DFT results

| crystal | symmetry | system | theory | ΔE_f [eV atom⁻¹] | expt. |
|---|---|---|---|---|---|
| Ca6SnO8 | Fm-3m | no spin | r2SCAN+rVV10 | -3.04 | - |
| Tc₂FeAl₃ | Pmmm | - | r2SCAN | -0.28 | - |
| SrPd₂Bi₂ | P2₁/m | - | r2SCAN | -0.63 | - |
| Hf₄C₃N | R-3m | - | r2SCAN | -1.34 | - |
| antiperovskite Mn3RhN | Pm-3m | - | r2SCAN | -0.51 | - |
| Li₃Fe(BO₃)₂ | P2₁/c | - | r2SCAN+U | -2.40 | - |
| B19 TiPd | - | - | r2SCAN | -0.55 | - |
| TiSn7O16 | Immm | - | r2SCAN | -2.04 | - |
| NaYMo2O8 | I-4 | - | r2SCAN | -2.62 | - |
| Ga₂VO₄ | P4₁22 | - | r2SCAN+U | -2.19 | - |
| spinel cadmium ferrite | Fd-3m | - | r2SCAN+U | -1.58 | formation enthalpy = -1069.8 kJ/mol |
| NbNi | R-3m | - | r2SCAN | -0.21 | NbNi (phase not stated): formation enthalpy = -45.2 kJ/mol, or -0.234 eV/atom |
| Ti₃Ir₃Al₂ | R3m | - | PBEsol | -0.83 | - |
| Ti4TaN4 | I4/m | - | r2SCAN | -1.70 | - |
| Co4GaSn3 | R3 | - | r2SCAN | 0.15 | - |
| Mg₂VN₃ | Cmc2₁ | - | r2SCANh | -1.18 | - |
| La₃GdO | Pm-3m | - | r2SCAN | -1.23 | - |
| CaVSiO5 | P21/c | - | HSE06 | -2.96 | - |
| BaNdInO4 | P21/c | - | r2SCAN+rVV10 | -2.87 | - |
| WIr₂ | Pnma | - | r2SCAN | -0.37 | - |
| Sr₂GdMoO₆ | P2₁/c | - | HSE06 | -2.81 | - |
| Cs2NaTlF6 | Fm-3m | - | r2SCAN | -2.69 | - |
| La₃Ga₃Al₂SnO₁₄ | P321 | - | r2SCAN | -2.91 | - |
| Fe (iron) | Im-3m | spin polarisation off | r2SCAN | 1.05 | - |
| BaCaGe | Pnma | - | r2SCAN | -0.72 | - |
| Na3(BH4)2 | R-3m | - | r2SCAN+rVV10 | -0.33 | - |
| Bi₃SbO₇ | P-1 | - | r2SCANh | -1.39 | - |
| Sc₂Fe₃Ir | P6₃/mmc | - | r2SCAN | -0.44 | - |
| HfMn₄Ni₁₅ | P4/mmm | - | r2SCAN | -0.24 | - |
| CrV3O6 | P1 | - | r2SCAN+U | -2.48 | - |
| Rb₂AsS₃ | C2/m | - | r2SCAN | -0.93 | - |
| Ca2VO4 | Pbam | - | r2SCAN+U | -3.02 | - |